Simulation summary

rock-salt SnTe in Fm-3m, neutral Li interstitial, 32-atom cell, Te-rich / PBEsol / energy of formation: -0.2 eV
NaSb in P2$_1$/c, #14, Na$_\text{Sb}^{×}$ center (site 2 of 2), Sb-rich case, periodic cell with 32 atoms / RPBE (remark: doubtful: it includes the strain energy of another functional's geometry) / energy of formation: 1.2 eV
bixbyite In$_2$O$_3$, Va$_\text{In}^{×}$ center (site 1 of 2), In-rich case, periodic cell with 40 atoms / r2SCAN / energy of formation: 10.0 eV
Ba2BiSbO4Cl2 in Amm2, neutral Bi-on-Ba antisite (site 2 of 2), 30-atom cell, from the pure elements / MACE-MPA-0+D3(BJ) (machine-learned potential) / energy of formation: 3.8 eV
Fe3Sn in Fm-3m, neutral Sn vacancy, 32-atom cell, Sn-rich / PBEsol / energy of formation: 0.7 eV
ScAg$_2$Al in Fm-3m, #225, Va$_\text{Al}^{×}$ center, 32-site supercell, all Δμ = 0 relative to the elemental phases / PBEsol / energy of formation: 2.4 eV
InGaTe$_2$ in P-6m2, #187, Va$_\text{In}^{×}$ center, 32-site supercell, all Δμ = 0 relative to the elemental phases / PBE+D3(BJ) / energy of formation: 1.9 eV
MoAl$_{12}$ in Im-3, #204, Va$_\text{Al}^{×}$ center, Al-rich case, periodic cell with 26 atoms / PET-OMAD-S (machine-learned potential) / energy of formation: 1.4 eV
ScInN$_2$ in R-3m, #166, Va$_\text{Sc}^{×}$ center, 28-site supercell, all Δμ = 0 relative to the elemental phases / PBEsol / energy of formation: 9.0 eV
LaScIr$_4$ in F-43m, #216, Va$_\text{Sc}^{×}$ center, 24-site supercell, all Δμ = 0 relative to the elemental phases / PET-OMAD-S (machine-learned potential) / energy of formation: 3.0 eV
Nb2C in P-3m1, neutral Nb vacancy, under -1% of biaxial strain in the (0001) plane, 27-atom cell, Nb-rich / PET-OMat-S (machine-learned potential) / energy of formation: 4.1 eV
SrRh2 in Fd-3m, neutral Sr vacancy, 24-atom cell, Sr-rich / SevenNet-0 (machine-learned potential) / energy of formation: 2.7 eV
GeSiO$_4$ in C222$_1$, #20, Si$_\text{Ge}^{×}$ center, 24-site supercell, all Δμ = 0 relative to the elemental phases / PBEsol (remark: doubtful) / energy of formation: -3.6 eV
InGaAs$_2$ in P3m1, #156, As$_\text{In}^{×}$ center, 36-site supercell, all Δμ = 0 relative to the elemental phases / r2SCAN (remark: doubtful: it includes the strain energy of another functional's geometry) / energy of formation: 1.8 eV
HfZrO$_4$ in Pc, #7, Va$_\text{Zr}^{×}$ center, 24-site supercell, all Δμ = 0 relative to the elemental phases / MACE-MPA-0+D3(BJ) (machine-learned potential) / energy of formation: 15.7 eV
InScAlN$_3$ in P3m1, #156, Al$_\text{In}^{×}$ center, 24-site supercell, all Δμ = 0 relative to the elemental phases / LDA (remark: doubtful: it includes the strain energy of another functional's geometry) / energy of formation: -2.3 eV
GaAlN$_2$ in P3m1, #156, Va$_\text{N}^{×}$ center (next to 3 Al and 1 Ga), 36-site supercell, all Δμ = 0 relative to the elemental phases / PBEsol / energy of formation: 5.5 eV
Ti$_5$Se$_4$ in I4/m, #87, Ti$_\text{i}^{×}$ center, Ti-rich case, periodic cell with 27 atoms / r2SCAN / energy of formation: 0.8 eV
WGeSi in I4mm, #107, Va$_\text{Si}^{×}$ center, 27-site supercell, all Δμ = 0 relative to the elemental phases / PBE / energy of formation: 1.6 eV
ZrW$_2$ in Fd-3m, #227, Va$_\text{W}^{×}$ center, W-rich case, periodic cell with 24 atoms / PBE / energy of formation: 4.1 eV
CSi$_3$ in R3m, #160, Va$_\text{Si}^{×}$ center (next to 4 Si), Si-rich case, periodic cell with 28 atoms / PBEsol (remark: doubtful) / energy of formation: -1.4 eV
GeSb$_2$Se$_2$Te$_2$ in R3m, #160, Va$_\text{Te}^{×}$ center (next to 3 Ge and 3 Sb), 28-site supercell, all Δμ = 0 relative to the elemental phases / rev-vdW-DF2 / energy of formation: 1.5 eV
orthorhombic PdSe$_2$, Va$_\text{Se}^{×}$ center, Se-rich case, periodic cell with 24 atoms / optB88-vdW (remark: doubtful: it includes the strain energy of another functional's geometry) / energy of formation: 1.2 eV
GeSiCSn in R3m, #160, Ge$_\text{Si}^{×}$ center, (0001) biaxial strain ε = -2% (indexed on the ordered crystal's axes), 28 atoms per cell, elemental reference states / PBE / energy of formation: 0.5 eV